compound, symmetry, theory, remark, highest zone-center phonon [cm-1]
Ag2HgSiS2Te2, Fmm2, GGA-PBEsol, without LO-TO splitting, 477